{"formula": "Si: the Si(001) surface with 6 F added, structure df9ae3", "xc": "PBEsol", "energy relative to the initial configuration [eV]": 2.26}